With r2SCAN with HSE06's shift, we obtain for glassy In$_{19}$Ge$_{29}$As$_{10}$Te$_{42}$ (remark: a learned potential made the glass) an index of refraction (n) for 1550 nm light of 4.644.
With r2SCAN with HSE06's shift, we obtain for glassy Ge$_{24}$Te$_6$Se$_{63}$S$_7$ (remark: a learned potential made the glass) an index of refraction (n) for 1550 nm light of 2.490.
With r2SCAN with HSE06's shift, we obtain for glassy As$_{10}$Sb$_{53}$Te$_{30}$S$_7$ (remark: a learned potential made the glass) an index of refraction (n) for 1550 nm light of 5.374.
With r2SCAN with HSE06's shift, we obtain for amorphous Sb31As26Se32Te11 (remark: a learned potential made the glass) an index of refraction (n) for 1550 nm light of 4.152.
With r2SCAN with HSE06's shift, we obtain for glassy Ge$_{25}$Sb$_{35}$Se$_{40}$ (remark: a learned potential made the glass) an index of refraction (n) for 1550 nm light of 4.228.
Calculations on glassy Si$_{27}$As$_{19}$Te$_{31}$Se$_{23}$ with r2SCAN with HSE06's shift (remark: a learned potential made the glass) yield an index of refraction (n) for 1550 nm light of 2.864.
Calculations on glassy Ga$_{26}$Te$_{38}$Se$_{36}$ with r2SCAN with HSE06's shift (remark: a learned potential made the glass) yield an index of refraction (n) for 1550 nm light of 3.371.
Calculations on amorphous Ge8Si8Se75Te9 with r2SCAN with HSE06's shift (remark: a learned potential made the glass) yield an index of refraction (n) for 1550 nm light of 2.610.
Calculations on glassy Si$_{46}$Se$_{54}$ with r2SCAN with HSE06's shift (remark: a learned potential made the glass) yield an index of refraction (n) for 1550 nm light of 2.411.
Calculations on glassy Ag$_{13}$Si$_{10}$Te$_{67}$Se$_{10}$ with r2SCAN with HSE06's shift (remark: a learned potential made the glass) yield an index of refraction (n) for 1550 nm light of 4.487.
Calculations on amorphous As23Se66Te11 with r2SCAN with HSE06's shift (remark: a learned potential made the glass) yield an index of refraction (n) for 1550 nm light of 2.944.
With r2SCAN with HSE06's shift, we obtain for amorphous Ga29Ge26Te45 (remark: a learned potential made the glass) an index of refraction (n) for 1550 nm light of 4.021.
Calculations on glassy Sb$_{47}$Te$_{29}$S$_{24}$ with r2SCAN with HSE06's shift (remark: a learned potential made the glass) yield an index of refraction (n) for 1550 nm light of 4.486.
Calculations on glassy Ge$_{21}$Se$_{79}$ with r2SCAN with HSE06's shift (remark: a learned potential made the glass) yield an index of refraction (n) for 1550 nm light of 2.457.
With r2SCAN with HSE06's shift, we obtain for glassy Ge$_{26}$Se$_{56}$S$_{18}$ (remark: a learned potential made the glass) an index of refraction (n) for 1550 nm light of 2.301.
With r2SCAN with HSE06's shift, we obtain for amorphous As13Si7Te80 (remark: a learned potential made the glass) an index of refraction (n) for 1550 nm light of 4.404.
Calculations on glassy Sn$_9$Ge$_{21}$Te$_5$Se$_{65}$ with r2SCAN with HSE06's shift (remark: a learned potential made the glass) yield an index of refraction (n) for 1550 nm light of 2.727.
With r2SCAN with HSE06's shift, we obtain for amorphous As29Se71 (remark: a learned potential made the glass) an index of refraction (n) for 1550 nm light of 2.758.
Calculations on glassy Ge$_{31}$Te$_{25}$Se$_{44}$ with r2SCAN with HSE06's shift (remark: a learned potential made the glass) yield an index of refraction (n) for 1550 nm light of 3.052.
Calculations on glassy Ge$_{15}$As$_{27}$Te$_{15}$Se$_{43}$ with r2SCAN with HSE06's shift (remark: a learned potential made the glass) yield an index of refraction (n) for 1550 nm light of 2.970.
Calculations on glassy In$_{18}$Ge$_{14}$Se$_{68}$ with r2SCAN with HSE06's shift (remark: a learned potential made the glass) yield an index of refraction (n) for 1550 nm light of 2.622.
With r2SCAN with HSE06's shift, we obtain for glassy As$_{39}$S$_{61}$ (remark: a learned potential made the glass) an index of refraction (n) for 1550 nm light of 2.416.
With r2SCAN with HSE06's shift, we obtain for amorphous Ge43Sb18Te39 (remark: a learned potential made the glass) an index of refraction (n) for 1550 nm light of 5.237.